crystal & space group & case & theory & electronic DOS in a window of about ±0.2 eV centered on the Fermi energy [states/eV per atom] & average Fermi velocity [10⁵ m/s] \\
\hline
TiNi2Sn & Fm-3m & at 4 GPa & LDA (VWN)+SOC & 0.637 & 3.149 \\